crystal  symmetry  case  method  result
monoclinic intermetallic Pd2Cd3  P2/m, monoclinic  -  r²SCAN+rVV10  energy of formation -0.4 eV/atom
cubic Sr2FeTiO6 (strontium iron titanium oxide)  Fm-3m, cubic  -  r2SCAN meta-GGA  volume 12 Å³/atom
hexagonal intermetallic CaNi5Pt42  P-6m2, hexagonal  (0001) surface  RPBE  adsorption energy of H by RPBE -0.47 eV; adsorption energy of OH by RPBE 0.15 eV; adsorption energy of H less that of OH by RPBE -0.62 eV
cubic Sr4HfV3O12 (strontium hafnium vanadium oxide)  Im-3m, cubic  -  r²SCAN+U  volume 12 Å³/atom
rhombohedral KPb2V3O12 (potassium lead vanadium oxide)  R-3c, rhombohedral  -  r²SCAN+U  volume 17 Å³/atom
HgCd2ZnO4  P3m1  -  r2SCAN meta-GGA  volume 14 Å³/atom
monoclinic SrCa2N2 (strontium calcium nitride)  C2/m, monoclinic  compare: mixture  RPBE  volume in RPBE 20.29 Å³ per atom; formation energy in RPBE -0.504 eV per atom
orthorhombic W26C27 (tungsten carbide)  Amm2, orthorhombic  (001) surface  r2SCAN meta-GGA  surface energy 3.5 J/m2